Simulation summary

formula & symmetry & system & theory & result \\
\hline
TiW2Ru5Al2 & P4/mmm & - & GGA-PBEsol & density of states within about 0.2 eV of the Fermi level 0.631 states/eV per atom; shear modulus (Hill average) 122.8 GPa; Young's modulus (Hill average) 318.3 GPa; elastic constant C11 410.4 GPa; elastic constant C12 161.0 GPa; elastic constant C13 205.6 GPa \\
Ti6GeSi2 & P-62m & - & WC & density of states within about 0.2 eV of the Fermi level 0.614 states/eV per atom \\
Hf2WPd & P4/mmm & +4.5% uniaxial strain along [110], other dimensions held & GGA-PBEsol & density of states within about 0.2 eV of the Fermi level 0.735 states/eV per atom; mean Fermi velocity 4.024 10⁵ m/s; energy relative to the unstrained cell 29.39 meV/atom; uniaxial stress, positive in tension 10.92 GPa \\
SrPtGa2 & R-3m & - & GGA-PBEsol & density of states within about 0.2 eV of the Fermi level 0.761 states/eV per atom; mean Fermi velocity 4.404 10⁵ m/s; shear modulus (Hill average) 30.43 GPa; Young's modulus (Hill average) 79.64 GPa; elastic constant C11 160.3 GPa; elastic constant C12 70.95 GPa \\
NbRu3 & I4/mmm & - & HSE & density of states within about 0.2 eV of the Fermi level 0.773 states/eV per atom; mean Fermi velocity 6.108 10⁵ m/s \\
HfRhPtIn & I-4m2 & - & r²SCAN & density of states within about 0.2 eV of the Fermi level 0.252 states/eV per atom; mean Fermi velocity 3.480 10⁵ m/s; Drude plasma energy (mean over directions) 2.271 eV; Drude plasma energy (along c) 2.765 eV; resistivity times mean free path, ρλ (mean over directions) 44.18 10⁻¹⁶ Ω m²; resistivity times mean free path, ρλ (along c) 32.83 10⁻¹⁶ Ω m² \\
CuNi4Zn5 & P4/mmm & - & DFT-LDA & density of states within about 0.2 eV of the Fermi level 0.338 states/eV per atom \\
Hf2VSi2Ge & Cmmm & on the lattice of Ti2VSi2Ge & r²SCAN & density of states within about 0.2 eV of the Fermi level 0.485 states/eV per atom \\
ZrNbGe2Sb2 & P4mm & -3% biaxial strain in the (001) plane, other dimensions held & r²SCAN & density of states within about 0.2 eV of the Fermi level 0.255 states/eV per atom; energy relative to the unstrained cell 33.75 meV/atom; mean in-plane stress, positive in tension -9.632 GPa \\
LaScNi2Sn2 & P-3m1 & +1.5% shear strain between [11-20] and [0001] & HISS & density of states within about 0.2 eV of the Fermi level 0.296 states/eV per atom; energy relative to the unstrained cell 0.719 meV/atom; shear stress 0.753 GPa \\
La3Rh2In3 & P-62m & - & WC & density of states within about 0.2 eV of the Fermi level 0.731 states/eV per atom \\
CoCu2In2 & P3m1 & at 8 GPa & PBEsol+SOC & density of states within about 0.2 eV of the Fermi level 0.692 states/eV per atom \\